Simulation summary

1. Cl-terminated Si<sub>0.5</sub>Ge<sub>0.5</sub>(100)-(2×1) with one Cl per dimer atom, etch step (*Ge)(*Si)(*SiCl)GeCl + HCl(g) → (*Si)(*SiCl)GeCl2 + *GeH (HCl breaking the Ge-Ge back bond), at the Ge that starts bonded to Cl at 2.16, Si at 2.40, Si at 2.47 and Ge at 2.44 Å, whose 2.44 Å bond breaks, 1.22 nm² cell: r²SCAN+rVV10 (remark: its k-points omit Γ, so the gap may be too wide; one random arrangement of the alloy) vacuum-referenced highest occupied eigenvalue of the slab prior to the step -6.30 eV, energy of the lowest unoccupied state of the initial slab, referenced to vacuum -4.82 eV
2. Si(100)-2×1 saturated with coadsorbed OH and H (one pair per dimer, all OH on one side of the row), reaction O-H* + SiCl4 → O-SiCl3* + HCl (first ligand exchange), cell area 1.18 nm²: r²SCAN+rVV10 (remark: its k-points omit Γ, so the gap may be too wide) position of the slab's highest filled level on the vacuum scale prior to the reaction step -4.94 eV, E<sub>LUMO</sub> of the slab vs. vacuum (before the step) -3.39 eV, slab HOMO energy vs. vacuum after reaction (any gas-phase product removed) -5.14 eV
3. monolayer MoS<sub>2</sub> with F_S substitutions at a density of 11.5 nm⁻², 1.40 nm² supercell: HSE06//r²SCAN+rVV10 highest occupied energy level of the slab with respect to vacuum -5.78 eV, conduction band edge position of the slab vs. vacuum -3.90 eV
4. α-cristobalite SiO<sub>2</sub>(101) with a surface F concentration of 4.9 × 10¹⁴ atoms/cm², etch step (*O)SiF3 + H2O(g) → *OH + SiF3(OH)(g) (H2O breaking the last Si-O back bond; once the site has reacted with 2 HF), cell area 1.63 nm²: r²SCAN+rVV10 vacuum-referenced highest occupied eigenvalue of the slab prior to the step -9.17 eV, energy of the lowest unoccupied state of the initial slab, referenced to vacuum -2.26 eV, change in surface-normal dipole per cell at the TS vs. the pre-reaction surface (outward positive) 0.06 e Å
5. amorphous Si3N4 with 4.3 NH2 and 4.3 NH per nm², etch step (*N)SiF3 + HCl(g) → *NH + SiClF3(g) (HCl breaking the last Si-N back bond; once the site has reacted with 2 HF), at the Si that starts bonded to F at 1.58, F at 1.58, F at 1.58 and N at 1.67 Å, whose 1.67 Å bond breaks, 1.16 nm² cell: r²SCAN+rVV10 (remark: one patch of a glass that a learned potential made; one site of one small amorphous model; the surface is metastable, as it has a lower form) vacuum-referenced highest occupied eigenvalue of the slab prior to the step -5.13 eV, energy of the lowest unoccupied state of the initial slab, referenced to vacuum -1.17 eV
6. fluorinated anatase TiO2(101), with 5.2 terminal F and 5.2 bridging F per nm², etch step *TiF2 + HCl(g) → *TiF2-Cl + H (on 1 F) (HCl splitting its H-Cl bond), cell area 1.16 nm²: r²SCAN+rVV10 vacuum-referenced highest occupied eigenvalue of the slab prior to the step -9.69 eV, energy of the lowest unoccupied state of the initial slab, referenced to vacuum -6.76 eV, change in surface-normal dipole per cell at the TS vs. the pre-reaction surface (outward positive) 0.12 e Å
7. five-coordinate site of ScF<sub>3</sub>(100), 1.62 nm² supercell: r²SCAN+rVV10 highest occupied energy level of the slab with respect to vacuum -10.08 eV, conduction band edge position of the slab vs. vacuum -4.12 eV
8. initially bare monoclinic ZrO2(-111), after replacing 3.0 O per nm² by 2 F each, 1.33 nm² cell: r²SCAN+rVV10 highest occupied energy level of the slab with respect to vacuum -7.41 eV, conduction band edge position of the slab vs. vacuum -3.34 eV
9. Ge(110) with a monolayer of H (one on each outermost Ge atom), etch step (*Ge)(*GeH)2GeF + HF(g) + HF(g) → (*Ge)(*GeH)GeF2 + *GeH2 + HF(g) (HF breaking the Ge-Ge chain bond, with a second HF as the proton's relay), cell area 1.36 nm²: r²SCAN+rVV10 (remark: its k-points omit Γ, so the gap may be too wide) vacuum-referenced highest occupied eigenvalue of the slab prior to the step -5.18 eV, energy of the lowest unoccupied state of the initial slab, referenced to vacuum -3.05 eV, highest occupied energy level of the slab relative to vacuum after the reaction step and removal of any gaseous product -5.28 eV
10. amorphous Al<sub>2</sub>O<sub>3</sub> film surface with an areal OH density of 7.2/nm², inhibitor layer of (dimethylamino)dimethyl(octyl)silane (bound by SiMe2(nOct)(NMe2) + H* → SiC10H23* + C2H7N), 1.11 nm² supercell, coverage of 0.9 molecules/nm²: r²SCAN+rVV10 (remark: one patch of a glass that a learned potential made; the slab has a lower form) vacuum-aligned highest occupied level of the slab -6.53 eV, E<sub>LUMO</sub> of the slab relative to E<sub>vac</sub> -2.11 eV
11. amorphous HfO<sub>2</sub> film surface with an areal OH density of 6.7/nm², inhibitor layer of imidazole (bound by imidazole + OH* → C3H3N2* + H2O), 1.19 nm² supercell, coverage of 0.8 molecules/nm²: r²SCAN+rVV10 (remark: one patch of a glass that a learned potential made) vacuum-aligned highest occupied level of the slab -5.75 eV, E<sub>LUMO</sub> of the slab relative to E<sub>vac</sub> -1.81 eV
12. initially unpassivated GaAs(110) with chlorine adsorbed to an areal density of 4.4 atoms/nm², 1.35 nm² supercell: r²SCAN+rVV10 (remark: a rebuilt layer, which a real surface needn't reach; this method missed its lab check on level shifts) highest occupied energy level of the slab with respect to vacuum -6.07 eV, conduction band edge position of the slab vs. vacuum -4.77 eV
13. 4H-SiC(0001) with a monolayer of H (one on each outermost Si atom), etch step (*C)3SiH + HF(g) + H2O(g) → (*C)3SiF + H2(g) + H2O(g) (HF replacing H, with H2O as the proton's relay), cell area 0.98 nm²: r²SCAN+rVV10 (remark: on the hexagonally stacked one of this polytype's two terraces) highest occupied energy level of the slab relative to vacuum after the reaction step and removal of any gaseous product -6.31 eV, vacuum-referenced energy of the slab's lowest unoccupied state after reaction and desorption of any volatile product -3.49 eV, dipole moment change Δμ<sub>z</sub> per cell (z pointing out of the surface, after minus before the step, any volatile product removed) -0.10 e Å
14. non-crystalline AlF<sub>3</sub>, 1.39 nm² supercell: HSE06-D3(BJ)//r²SCAN+rVV10 (remark: one site of one small amorphous model) highest occupied energy level of the slab with respect to vacuum -10.57 eV, conduction band edge position of the slab vs. vacuum -2.63 eV
15. native cobalt oxide, modelled as wurtzite CoO(0001) with 5.7 bridging OH/nm², full inhibitor layer of (dimethylamino)trimethylsilane (bound by SiMe3(NMe2) + H* → SiC3H9* + C2H7N), 1.40 nm² supercell, coverage of 2.8 molecules/nm²: r²SCAN+rVV10 (remark: this layer may not form) vacuum-aligned highest occupied level of the slab -3.50 eV, E<sub>LUMO</sub> of the slab relative to E<sub>vac</sub> -2.49 eV
16. fluorinated bixbyite In<sub>2</sub>O<sub>3</sub>(111) slab with 3.4 F_bridge per nm² plus 0.6 adsorbed HF per nm², 1.78 nm² supercell: HSE06//r²SCAN+rVV10 highest occupied energy level of the slab with respect to vacuum -7.78 eV, conduction band edge position of the slab vs. vacuum -5.07 eV